First-principles data

[r2SCAN+D3(BJ)] LuSBr (Pmmn), H_i× center, supercell size: 24 atoms: largest displacement of a host atom = 0.227 Å
[PBEsol] SrZn2P2 (P-3m1), v_Zn× center, 30-atom host supercell, chemical potentials taken from the elemental phases: E_f = 2.46 eV
[HSE12s] YMn2PN (Cmcm), (100) face, film thickness 7.1 Å: maximum local spin moment = 3.878 μ_B
[PBEsol] Fe2Rh3Cu (P-3m1), (10-10) face, film thickness 10.8 Å: ⟨dNN⟩ = 2.494 Å, minimum interatomic distance = 2.440 Å